DFT results

## Na₂AgTlBr₃Cl₃ in #1
DFT-LDA results
energy of mixing from Na2AgTlCl6 and Na2AgTlBr6 in the R3 structure: 4.823 meV/atom